Calculated properties

According to PET-OMat-S (machine-learned potential), Al4CoFe2Ni (P4/mmm) has a formation energy referenced to the Fm-3m phases of FeNiAl2 and FeCoAl2 of -14.06 meV per atom.